When an O atom (bonded to 4 In; 3.69 Å from the defect) at an O vacancy holding one H (charge +1; as H on metal; the missing O was bonded to 3 In and 1 Zn; nearest metals In at 1.8 Å, In at 2.0 Å, Zn at 2.2 Å, In at 2.4 Å and In at 3.4 Å) in amorphous In-Zn-O with In:Zn = 5:1 is calculated with DFT-r2SCAN (remark: not checked against measurements; a learned potential made the glass; includes a lasting rearrangement of the glass; without the cell's charged background, about 0.2 eV higher per unit of positive charge; with the core hole its sign may differ), the initial-state contribution to the O 1s binding energy shift from the average over O atoms in the defect-free film is 0.17 eV and the initial-state O 1s core-level binding energy shift relative to the same atom in the defect-free structure is -0.01 eV.